Simulation summary

- reaction GeH(OH)2-GeH3 + HF2⁻ (Ge-Ge cleavage, aqueous, Ge cluster model), 3 further explicit waters, etchant at 1 mol/L, associative path: ωB97M-V/SMD//B3LYP-D4 (remark: this method missed its lab check) electronic complexation energy (reactant complex minus separated reactants) -46.5 kJ mol⁻¹, ΔE_elec of TS1 (Ge-F formation) vs. separated reactants -15.6 kJ mol⁻¹, electronic energy of intermediate 1 (adduct) referenced to the infinitely separated reactants -23.6 kJ mol⁻¹, relative electronic energy of TS2 (Ge–Ge scission, separated reactants = 0) 58.2 kJ mol⁻¹, electronic energy of the second intermediate (bond cleaved, new group on the central atom) relative to the separated reactants 56.6 kJ mol⁻¹, ΔE_el for separated reactants → TS3 (2 H transferred) 69.5 kJ mol⁻¹
- the aqueous cleavage of the Si-O bond of Si(OH)3-OH by H2SO4, 3 further explicit waters, etchant at 1 mol/L, its parts already together, associative path: ωB97M-V/SMD//B3LYP-D4 (remark: this method missed its lab check) electronic complexation energy (reactant complex minus separated reactants) -56.6 kJ mol⁻¹, electronic energy change from the isolated reactants to the first TS (silicon–oxygen bond formation and 2 hydrogen transfers) -11.7 kJ mol⁻¹, electronic energy of intermediate 1 (adduct) referenced to the infinitely separated reactants -35.4 kJ mol⁻¹, relative electronic energy of the second intermediate (adduct, separated reactants set to zero) -32.9 kJ mol⁻¹, TS2 electronic energy (Si-O bond breaks, vs. free reactants) -21.3 kJ mol⁻¹, electronic energy of the exit-channel complex relative to the separated-reactant asymptote -43.7 kJ mol⁻¹
- Zr-N bond breaking by aqueous HF etchant on surface-oxidized Zr nitride (surface cluster model ZrF3-NHZr(OH)3), 3 further explicit waters, etchant at 1 mol/L, a path on which the metal first binds the new group: ωB97M-V/SMD//B3LYP-D4 (remark: this method missed its lab check; includes the metal's uptake of water; the metal may hold too few waters; forms with a further bridge, which can be much lower, were left out) electronic complexation energy (reactant complex minus separated reactants) -234.3 kJ mol⁻¹, ΔE_elec of TS1 (Zr-F formation) vs. separated reactants -212.8 kJ mol⁻¹, electronic energy ΔE of the intact-bond intermediate with a new non-aqua ligand on the metal, measured from the isolated reactants -292.0 kJ mol⁻¹, TS2 electronic energy (Zr-N bond breaks, vs. free reactants) -227.4 kJ mol⁻¹, electronic energy of the exit-channel complex relative to the separated-reactant asymptote -323.6 kJ mol⁻¹
- the aqueous cleavage of the Sc-O bond of ScF2(H2O)-OSc(OH)2(H2O) (a cluster model of Sc2O3) by HF with H3O⁺, 3 further explicit waters, etchant at 1 mol/L, its parts already together, a path on which the metal first binds the new group: ωB97M-V/SMD//B3LYP-D4 (remark: this method missed its lab check; includes the metal's uptake of water; the metal may hold too few waters; forms with a further bridge, which can be much lower, were left out) electronic complexation energy (reactant complex minus separated reactants) -242.9 kJ mol⁻¹, ΔE_elec of TS1 (Sc-F formation) vs. separated reactants -238.5 kJ mol⁻¹, electronic energy ΔE of the intact-bond intermediate with a new non-aqua ligand on the metal, measured from the isolated reactants -291.7 kJ mol⁻¹, TS2 electronic energy (Sc-O bond breaks, vs. free reactants) -234.4 kJ mol⁻¹, electronic energy of the exit-channel complex relative to the separated-reactant asymptote -263.0 kJ mol⁻¹
- Si–O bond cleavage in Si(OH)3-OHf(OH)3 (hafnium silicate cluster model) by HF in aqueous solution, 3 further explicit waters, etchant at 1 mol/L, associative path: ωB97M-V/SMD//B3LYP-D4 (remark: this method missed its lab check; includes the metal's uptake of water; the metal may hold too few waters; forms with a further bridge, which can be much lower, were left out) electronic complexation energy (reactant complex minus separated reactants) -140.0 kJ mol⁻¹, ΔE_elec of TS1 (Si-F formation) vs. separated reactants -108.6 kJ mol⁻¹, electronic energy of intermediate 1 (adduct) referenced to the infinitely separated reactants -116.6 kJ mol⁻¹, electronic energy of TS2 (2 H transfers) relative to the separated reactants -80.0 kJ mol⁻¹, relative electronic energy of the second intermediate (adduct, separated reactants set to zero) -131.6 kJ mol⁻¹, ΔE_el of the Si–O bond-breaking transition state TS3 vs. separated reactants -101.9 kJ mol⁻¹
- the aqueous oxidation of the Si-Si bond of SiH2(OH)-SiF3 (a cluster model of silicon) by HO2⁻, 3 further explicit waters, etchant at 1 mol/L, multistep oxidation: ωB97M-V/SMD//B3LYP-D4 (remark: this method missed its lab check) electronic complexation energy (reactant complex minus separated reactants) -83.0 kJ mol⁻¹, electronic energy change from the isolated reactants to the first TS (silicon–oxygen bond formation and 3 hydrogen transfers) -64.0 kJ mol⁻¹, electronic energy of the intermediate relative to the separated reactants (with the bond whole) -129.6 kJ/mol, electronic energy of the second transition state relative to the separated reactants (Si-O forms, Si-Si breaks, O-O breaks and 3 H transfers) -92.4 kJ/mol, electronic energy of the exit-channel complex relative to the separated-reactant asymptote -727.3 kJ mol⁻¹
- Br2-induced oxidation in water of the In–As linkage in an InCl2(H2O)–AsH2 cluster representing InAs, 3 further explicit waters, etchant at 1 mol/L, one-step oxidation: ωB97M-V/SMD//B3LYP-D4 (remark: this method missed its lab check; includes the metal's uptake of water; the metal may hold too few waters) electronic complexation energy (reactant complex minus separated reactants) -50.5 kJ mol⁻¹, electronic energy of the exit-channel complex relative to the separated-reactant asymptote -261.9 kJ mol⁻¹
- aqueous cleavage of the In-O bond of In(OH)2(H2O)-OSi(OH)3 (a cluster model of a silicate of In) by acid hydrolysis with H3O⁺, 3 further explicit waters, etchant at 1 mol/L, hydrolysis: ωB97M-V/SMD//B3LYP-D4 (remark: this method missed its lab check; includes the metal's uptake of water; the metal may hold too few waters; forms with a further bridge, which can be much lower, were left out) electronic complexation energy (reactant complex minus separated reactants) -140.8 kJ mol⁻¹, relative electronic energy of the In–O cleavage transition state (separated reactants as zero) -98.6 kJ mol⁻¹, electronic energy of the exit-channel complex relative to the separated-reactant asymptote -108.4 kJ mol⁻¹